Calculated properties

According to evGW@r²SCAN, KBrCl2 (P63/mmc) has a calculated band gap of 6.74 eV.
According to DFT-HSE06, HfRb2Cl2I4 (No. 12) (-0.5% uniaxial strain along [100]) has a calculated band gap of 3.38 eV.
According to DFT-HSE06, rubidium hydrosulfide (RbHS) (No. 63) (at 3 GPa, started as Cmcm) has a calculated band gap of 4.46 eV.
At the DFT-HSE06 level, Zn2Ni3Cr (No. 123) shows a calculated band gap of 0.00 eV.
According to DD-r²SCANH, GaAlB2As4 (Pm) has a calculated band gap of 1.17 eV.
At the LC-ωPBE+SOC level, BiAgSrBa (No. 216) (at 6 GPa) shows a calculated band gap of 3.72 eV.
According to HSEsol, In4NAs3 (No. 156) (on the lattice of In4NP3) has a calculated band gap of 0.00 eV.
At the DFT-r2SCAN level, Ni2Rh3TiHf2B (No. 38) shows a calculated band gap of 0.00 eV.
At the DFT (LDA) level, MgPb2SSe2 (No. 44) (+1.5% uniaxial strain along [100], other dimensions held) shows a calculated band gap of 0.41 eV.
Experiment gives unstrained InS (orthorhombic, Pnnm) a band gap of 2.07 eV (4.2 K). According to DFT-HSE06, indium monosulfide (InS) (No. 58) (-1.2% biaxial strain in the (100) plane) (remark: doubtful: the result may owe much to the strain of another method's geometry) has a calculated band gap of 2.42 eV.
At the DFT-PBEsol level, AlNi4Lu (No. 216) shows a calculated band gap of 0.00 eV.
According to HISS, Mo7Ti (No. 123) (-2% biaxial strain in the (001) plane) has a calculated band gap of 0.00 eV.
According to DFT-HSE06, Cd5S4Se (No. 160) (at 4 GPa) has a calculated band gap of 1.82 eV.
In the lab, unstrained BeS (F-43m) shows a band gap of 5.5 eV. At the GW (G0W0@r²SCAN) level, zinc-blende beryllium sulfide (-1.5% biaxial strain in the (111) plane, other dimensions held) shows a calculated band gap of 4.58 eV.
According to revTPSS, platinum monoboride (PtB) (No. 194) has a calculated band gap of 0.00 eV.
According to vdW-DF3-opt2, CuCaGeSi2 (No. 107) (on the lattice of CaPtGeSi2) has a calculated band gap of 0.00 eV.